- HfAu6In (C2/m): r2SCAN optical absorption per unit volume of a small spherical particle in water between 400 and 700 nm 14 μm²/μm³, optical absorption per unit volume of a small spherical particle in water between 700 and 1350 nm 2.8 μm²/μm³
- tetragonal Ca2 Ga1 Rh5 Si2 (P4/mbm): r2SCAN partial DOS of Ca 3d states at E_F per eV and Ca atom 0.11, partial DOS of Rh 4d states at E_F per eV and Rh atom 0.30, partial DOS of Ga 4s states at E_F per eV and Ga atom 0.009, partial DOS of Ga 4p states at E_F per eV and Ga atom 0.20, partial DOS of Si 3p states at E_F per eV and Si atom 0.18
- orthorhombic Au3 Rb2 Tl1 (Pmma): r2SCAN partial DOS of Au 5d states at E_F per eV and Au atom 0.015, partial DOS of Tl 6s states at E_F per eV and Tl atom 0.055, partial DOS of Tl 6p states at E_F per eV and Tl atom 0.22
- tetragonal As1 Ga1 La1 Ni1 Rh1 (P4/nmm): r2SCAN V_zz(La) 4.26 ×10²¹ V/m², electric field gradient asymmetry η at the lanthanum nucleus 0.00, La quadrupolar coupling constant C_Q (absolute value) 21.2 MHz, highest nuclear quadrupole resonance frequency of lanthanum 4.55 MHz, V_zz(Ni) 1.60 ×10²¹ V/m², electric field gradient asymmetry η at the nickel nucleus 0.00
- orthorhombic Ca1 Eu1 O6 V2 (Pmn21): HSE06 magnitude of the largest Eu magnetic moment within atomic spheres 6.26 μB, magnitude of the largest V magnetic moment within atomic spheres 1.02 μB
- orthorhombic Pt2 Si1 Sn1 (Pmmn): r2SCAN imaginary part of the interband dielectric function at 0.5 eV 53, imaginary part of the interband dielectric function at 0.75 eV 36, imaginary part of the interband dielectric function at 1 eV 27, imaginary part of the interband dielectric function at 1.25 eV 19, imaginary part of the interband dielectric function at 1.5 eV 17, imaginary part of the interband dielectric function at 2 eV 15
- tetragonal Pd2 Sc1 Si2 (P4/nmm): r2SCAN optical absorption per unit volume of a small spherical particle in water between 400 and 700 nm 17 μm²/μm³, optical absorption per unit volume of a small spherical particle in water between 700 and 1350 nm 7.8 μm²/μm³
- Y3Cu2Zn9 (Immm): r2SCAN real relative permittivity (n² − k²) at 633 nm -11, absorptive part ε_2 of the complex permittivity for 633 nm light 18